Computed values

Sn$_5$In$_7$ (space group Pmm2, #25), Al$_\text{Sn}$ defect (next to 6 In and 6 Sn), 6.67% Al / PBEsol (remark: doubtful: it relaxed to a cell whose proportions differ from the given one's by over 8%) / density of states N(E) averaged over approximately E$_F$ ± 0.4 eV 0.463 states/eV per atom
Al$_4$Ni$_3$Pt (space group I4/mmm, #139), neutral V$_\text{Ni}$ defect (next to 8 Al, 5 Ni and 1 Pt), 32-atom cell / HSE06 / density of states N(E) averaged over approximately E$_F$ ± 0.4 eV 0.306 states/eV per atom
Ta$_5$Sr$_2$O$_9$ (space group P4/mmm, #123), neutral Ar$_\text{i}$ defect, 32-atom cell / HLE17 / density of states N(E) averaged over approximately E$_F$ ± 0.4 eV 0.185 states/eV per atom
Al$_3$Co$_3$NbTa (space group P4mm, #99) / WC / density of states N(E) averaged over approximately E$_F$ ± 0.4 eV 0.827 states/eV per atom
FeMnBaAs$_2$ (space group I$\bar{4}$m2, #119) / PBEsol (remark: doubtful) / density of states N(E) averaged over approximately E$_F$ ± 0.4 eV 0.773 states/eV per atom / electron spin polarization in an energy window around E$_F$ 16.67 % / largest local spin magnetic moment μ$_{spin}$ 2.742 Bohr magnetons
BaCaAu2 (space group P4/mmm), Sr substituting for Ca, 1 in 8 / LDA / density of states N(E) averaged over approximately E$_F$ ± 0.4 eV 0.655 states/eV per atom
CaTi2O4 (space group Cmcm), Zr substituting for Ti, 1 in 12 / PBEsol / density of states N(E) averaged over approximately E$_F$ ± 0.4 eV 0.415 states/eV per atom
Zr$_6$B$_2$CS$_3$ (space group P$\bar{1}$, #2), neutral C$_\text{B}$ defect, 36-atom cell / HSEsol / density of states N(E) averaged over approximately E$_F$ ± 0.4 eV 0.263 states/eV per atom
TaZr$_5$C$_2$N$_4$ (space group P$\bar{6}$m2, #187), neutral V$_\text{N}$ defect (6-fold site), 48-atom cell / r²SCAN+D3(BJ) / density of states N(E) averaged over approximately E$_F$ ± 0.4 eV 0.253 states/eV per atom
TiCo$_6$Si$_4$ (space group P$\bar{6}$m2, #187) / r2SCAN / density of states N(E) averaged over approximately E$_F$ ± 0.4 eV 0.689 states/eV per atom
Zr$_7$HfN$_8$ (space group P$\bar{6}$m2, #187), S$_\text{N}$ defect (site 1 of 4), 12.5% S / PBEsol / density of states N(E) averaged over approximately E$_F$ ± 0.4 eV 0.317 states/eV per atom
six-layer hexagonal RuBaO$_3$ / HSE06 / density of states N(E) averaged over approximately E$_F$ ± 0.4 eV 0.402 states/eV per atom